Calculated properties

When a 2D sheet of NiPSe$_3$ (space group R$\bar{3}$) (layer count 1) is calculated with rev-vdW-DF2 (remark: not the ground state), the density of states within about 0.2 eV of the Fermi level is 0.663 states/eV per atom, the spin polarisation near the Fermi level is 19.00 % and the largest spin moment on one atom is 0.598 μB. When the (010) Ba$_2$Ag surface (space group Pnma) (film thickness 9.5 Å) is calculated with r²SCAN, the work function is 2.42 eV. When a neutral Au vacancy in Sc3AuO (space group I4/mcm) (30-atom cell) is calculated with r²SCAN, the density of states within about 0.4 eV of the Fermi level is 0.498 states/eV per atom. When N substituting for S (site 2 of 7) in Hf2Nb2S7Te (space group Cm) (1 in 14) is calculated with r2SCAN+D3(BJ), the lattice constant a is 25.08 Å, the lattice constant b is 3.508 Å, the lattice constant c is 6.094 Å, the mean distance from the doped site to its 3 nearest neighbours is 2.039 Å and the change in volume per atom is -0.608 %.